First-principles data

We ran PBEsol on rhombohedral RbClF6 (space group R-3m) and found that its computed band gap is 3.42 eV. We ran DD-r²SCANH on orthorhombic Zn7S3Te4 (space group Imm2) and found that its computed band gap is 1.74 eV.